DFT results

Q: What does HSE06//r2SCAN+rVV10 give for initially bare a-InGaZnO$_{4}$ with 12.0 HCl adsorbed per nm² (1.16 nm² supercell) (remark: a rebuilt layer, which a real surface needn't reach; one patch of a glass that a learned potential made)?
A: The highest occupied level of the slab's upper half (relative to vacuum) is -8.74 eV and the lowest unoccupied level of the slab's upper half (relative to vacuum) is -3.90 eV.

Task: estimate the DFT-r2SCAN result for an O atom (neighbours Zn at 1.94 Å (which has 3 O), Zn at 2.03 Å (4 O), Zn at 2.04 Å (4 O), In at 2.10 Å (5 O); 1.7 Å from the defect) at an O vacancy (charge +2; the missing O was bonded to 1 In and 3 Zn; nearest metals Zn at 2.0 Å, Zn at 2.2 Å, Zn at 2.5 Å, In at 2.6 Å and Zn at 3.4 Å) in a-InZnO (In:Zn = 1:1) (remark: not checked against measurements; a learned potential made the glass; without the cell's charged background, about 0.2 eV higher per unit of positive charge; with the core hole its sign may differ).
Answer: initial-state O 1s binding-energy shift (relative to its element's mean in the defect-free film) 1.20 eV and initial-state O 1s binding-energy shift (relative to the same atom without the defect) 0.97 eV